{"compound": "the gas-phase silylation SiH2I2 + Si2Cl6 → SiHI2SiCl3 + SiHCl3", "method": "transition-state theory with Eckart tunneling on PW6B95-D3(BJ)//ωB97X-D3(BJ)", "remark": "not checked against measurements", "log10(k_∞/cm³ molecule⁻¹ s⁻¹) at 100 °C": -50.2, "log10(k_∞/cm³ molecule⁻¹ s⁻¹) at 200 °C": -43.0, "log10(k_∞/cm³ molecule⁻¹ s⁻¹) at 300 °C": -38.2, "log10(k_∞/cm³ molecule⁻¹ s⁻¹) at 400 °C": -34.9}
{"compound": "gas-phase protolysis SiH(N(CH3)2)(OCH3)2 + CH3OH → Si(N(CH3)2)(OCH3)3 + H2", "method": "transition-state theory with Eckart tunneling on PBE0-D3(BJ)//ωB97X-D3(BJ)", "remark": "the same calculation in ωB97M-V missed its lab check on rates", "log10(k_∞/cm³ molecule⁻¹ s⁻¹) at 100 °C": -29.2, "log10(k_∞/cm³ molecule⁻¹ s⁻¹) at 200 °C": -26.4, "log10(k_∞/cm³ molecule⁻¹ s⁻¹) at 300 °C": -24.4, "log10(k_∞/cm³ molecule⁻¹ s⁻¹) at 400 °C": -23.0}
{"compound": "gas-phase ligand exchange Ni(dmap)2 + SiH(CH3)3 → NiH(dmap) + Si(CH3)3(OCH(CH2N(CH3)2)(CH3))", "system": "dmap: 1-dimethylamino-2-propoxide", "method": "transition-state theory with Eckart tunneling on r2SCAN-D4//ωB97X-D3(BJ)", "remark": "not checked against measurements; needs a change of spin, so may be far slower; another path, which needs no crossing of spins, may set the rate", "base-10 logarithm of the bimolecular rate constant in cm³ molecule⁻¹ s⁻¹ for the triplet path at 100 °C in the high-pressure limit": -22.7, "base-10 logarithm of the bimolecular rate constant in cm³ molecule⁻¹ s⁻¹ for the triplet path at 200 °C in the high-pressure limit": -21.1, "base-10 logarithm of the bimolecular rate constant in cm³ molecule⁻¹ s⁻¹ for the triplet path at 300 °C in the high-pressure limit": -20.0, "base-10 logarithm of the bimolecular rate constant in cm³ molecule⁻¹ s⁻¹ for the triplet path at 400 °C in the high-pressure limit": -19.2}
{"compound": "the gas-phase ligand exchange TaI5 + Al(N(CH3)2)3 → Ta(N(CH3)2)I4 + Al(N(CH3)2)2I", "method": "transition-state theory with Eckart tunneling on PW6B95-D3(BJ)//ωB97X-D3(BJ)", "remark": "not checked against measurements; in ωB97M-V at 300 °C it's limited by collisions, so only an upper bound; one step's saddle wasn't found in DFT; overstated, as the saddle lies below the reactants", "log10(k_∞/cm³ molecule⁻¹ s⁻¹) at 100 °C": -9.7, "log10(k_∞/cm³ molecule⁻¹ s⁻¹) at 200 °C": -9.7, "log10(k_∞/cm³ molecule⁻¹ s⁻¹) at 300 °C": -9.7, "log10(k_∞/cm³ molecule⁻¹ s⁻¹) at 400 °C": -10.1}